Simulation summary

With r2SCAN, we obtain for Ag substituting for Pb in Cs2PbCrCl6 (space group I4/m) (1 in 4) (remark: doubtful: it includes the strain energy of another functional's geometry) a substitution energy E_sub of 0.72 eV.
Calculations on Sb_Mo in molybdenum diphosphide (space group Cmc2_1) (1 in 12) with PET-MAD-S 1.6 (machine-learned potential) yield a substitution energy E_sub of 4.32 eV.
Calculations on P_Sb in Ga4N2AsSb (space group P-4m2) (1 in 4) with mBEEF (remark: doubtful: it includes the strain energy of another functional's geometry) yield a substitution energy E_sub of -1.16 eV.
Calculations on Ni substituting for Cu in ScCu4In (space group F-43m) (1 in 16) with MACE-MPA-0 (machine-learned potential) yield a substitution energy E_sub of -0.26 eV.
Calculations on Zn_Cu (site 1 of 3) in Pt3Cu5 (space group Cmmm) (1 in 20) with r²SCAN+SOC (remark: doubtful: it includes the strain energy of another functional's geometry) yield a substitution energy E_sub of -0.77 eV.
With LDA, we obtain for P_S (next to 1 Ca and 3 Mo) in Chevrel phase CaMo6S8 (1 in 16) (remark: doubtful: it includes the strain energy of another functional's geometry) a substitution energy E_sub of 2.16 eV.
With HSE06, we obtain for Gd substituting for Ba in Ruddlesden-Popper Ba2ZrO4 (space group I4/mmm) (1 in 10) (remark: doubtful: it includes the strain energy of another functional's geometry) a substitution energy E_sub of 1.25 eV.
With PBEsol, we obtain for Br_Te (site 4 of 6) in Cd6HgSeTe6 (space group R3m) (1 in 18) a substitution energy E_sub of 0.00 eV.
Calculations on Zn_Al in BaAgAlH6 (space group F-43m) (1 in 4) with PBEsol (remark: doubtful) yield a substitution energy E_sub of 1.08 eV.
With r²SCAN+SOC, we obtain for Zr_Pd in B2 PdAl (1 in 16) (remark: doubtful) a substitution energy E_sub of 2.18 eV.
Calculations on Se_S in Ca2SCl2 (space group R-3m) (1 in 7) with vdW-DF-cx yield a substitution energy E_sub of 0.55 eV.
With rVV10, we obtain for Pt_Se (site 1 of 3) in hafnium triselenide (space group P2_1/m) (1 in 24) a substitution energy E_sub of 1.04 eV.